First-principles data

r2SCAN+rVV10 run on (0001) face of beta-Si₃N₄ carrying 6.0 NH₂ sites and 6.0 NH sites per nm², band of the N-H stretch of weakly hydrogen-bonded NH2 bonded to Hf and Si (the higher in wavenumber of 2 such; one mode per cell) at the reacting site after the step N-H* + HfBr4 → N-HfBr3* + HBr, 1.5 nm² cell (remark: the product may have lower forms) finished: mean length of the stretching bonds = 1.015 Å, Cartesian force constant between the bond's two atoms (along the bond) = 40.2 eV/Å², hydrogen-bond length from H to N = 2.26 Å
PBEsol run on OH-terminated α-cristobalite SiO₂(101) with 4.9 single Si-OH groups per nm², band of the symmetric In-C stretch of CH3 bonded to In (one mode per cell) at the reacting site after the step O-SiMe3* + InMe3 → O-InMe2* + SiMe4 (earlier: SiMe3(NMe2) binds at O-H and loses NMe2 as HNMe2), 1.6 nm² cell (remark: another conformer than in r2SCAN+rVV10; the product may have lower forms) finished: mean length of the stretching bonds = 2.129 Å